{"formula": "ordered In₀.₁₂₅Al₀.₈₇₅As", "sg": "Pmm2, No. 25", "xc": "TASK", "remark": "doubtful", "m_h* (harmonic average over directions) [m_0]": 0.327}
{"formula": "InGa2Al2P5", "sg": "C2221", "xc": "GGA-PBEsol", "remark": "doubtful: it relaxed to a cell whose proportions differ from the given one's by over 8%", "m_h* (harmonic average over directions) [m_0]": 0.288, "relative energy E_rel (reference: I4̄m2 ordering) [meV/atom]": -4.031}
{"formula": "skippenite (Bi₂Se₂Te)", "case": "[0001] axis strained uniaxially by +1.2%", "xc": "rVV10", "m_h* (harmonic average over directions) [m_0]": 0.189, "E(ε) − E(0) [meV/atom]": 0.448, "stress along the uniaxial loading direction (positive for tension) [GPa]": 0.369}
{"formula": "ScNa₂SbSe₂S₂", "sg": "P2/m, No. 10", "xc": "r²SCAN", "m_h* (harmonic average over directions) [m_0]": 0.376}
{"formula": "PbRaLi₂Se₄", "sg": "I4̄2m, No. 121", "xc": "GGA-PBEsol", "m_h* (harmonic average over directions) [m_0]": 0.722, "Hill shear modulus [GPa]": 15.25, "polycrystalline Young's modulus (Hill) [GPa]": 39.59, "second-order elastic constant C11 [GPa]": 57.26, "second-order elastic constant C12 [GPa]": 29.09}
{"formula": "C14H6Br2O2", "sg": "P-1", "case": "at 4 GPa", "xc": "r2SCAN+D3(BJ)", "remark": "doubtful", "m_h* (harmonic average over directions) [m_0]": 4.680}
{"formula": "AgGdOS", "sg": "P4/nmm, No. 129", "case": "in the GdAgOSe lattice", "xc": "r²SCAN", "m_h* (harmonic average over directions) [m_0]": 0.654, "maximum atom-resolved spin moment [μB]": 6.926}
{"formula": "hafnia (HfO₂)", "sg": "Pa3̄, No. 205", "case": "in the PtO₂ lattice", "xc": "WC", "m_h* (harmonic average over directions) [m_0]": 0.926}
{"formula": "Bi₂SbGaS₆", "sg": "R3m, No. 160", "case": "at 3 GPa", "xc": "r2SCAN+D3(BJ)", "m_h* (harmonic average over directions) [m_0]": 0.399}
{"formula": "CsRbNaAs", "sg": "P63mc", "case": "at 4 GPa", "xc": "GGA-PBEsol", "remark": "doubtful: two programs disagree under PBEsol", "m_h* (harmonic average over directions) [m_0]": 3.229}
{"formula": "C7H4BrNS", "sg": "P21", "case": "at 1.5 GPa", "xc": "rVV10", "m_h* (harmonic average over directions) [m_0]": 2.554}
{"formula": "Si₂C₃", "sg": "C2/m, No. 12", "case": "[100] axis strained uniaxially by +2%", "xc": "GLLB-SC", "m_h* (harmonic average over directions) [m_0]": 0.453}